GaTi₄Ge₂AsO₁₆ (space group Pmma), (001)-oriented surface
functional: HSE06, as a correction to r2SCAN
ionisation energy by HSE06: 8.86 eV
electron affinity by HSE06: 5.90 eV

MnGeO₄ (space group Pnma), (100)-oriented surface
functional: HSE06, as a correction to r2SCAN+rVV10
ionisation energy by HSE06: 9.45 eV
electron affinity by HSE06: 6.11 eV

scandium orthoaluminate (space group R3c), (112̄0)-oriented surface, against: SiC
functional: HSE06, as a correction to r2SCAN
ionisation energy by HSE06: 8.03 eV
electron affinity by HSE06: 1.38 eV

LaSc(BO₃)₂ (space group P2₁), (001)-oriented surface, against: SiC
functional: HSE06, as a correction to r2SCAN
remark: about 0.7 eV more on a face of like energy
ionisation energy by HSE06: 7.60 eV
electron affinity by HSE06: 1.29 eV

LiNbO₂F₂ (space group P2₁/c), (100)-oriented surface
functional: HSE06, as a correction to r2SCAN+rVV10
ionisation energy by HSE06: 9.23 eV

SrCdSiSe4 (space group Ama2), (110) surface, against: water
functional: HSE06, as a correction to r2SCAN
ionisation energy by HSE06: 6.28 eV
electron affinity by HSE06: 3.26 eV

alpha-LiUO₂(AsO₄), (011)-oriented surface
functional: HSE06, as a correction to r2SCAN+rVV10
ionisation energy by HSE06: 9.15 eV

PbTi₂O₆ (space group Pbcn), (311)-oriented surface
functional: HSE06, as a correction to r2SCAN+rVV10
remark: about 0.6 eV less on a face of like energy
ionisation energy by HSE06: 8.55 eV
electron affinity by HSE06 at the most stable face: 5.20 eV